According to RPBE//rev-vdW-DF2, the loss of one F atom from adsorbed SiF₄ to the Mo(321) surface, leaving SiF₃* and F*, at a silicon precoverage of 16.2 atoms per nm² (slab cell with a surface area of 1.11 nm²) (remark: the surface itself rearranges) has an E_a of the reverse step, with the products adsorbed apart as the reference of 1.52 eV.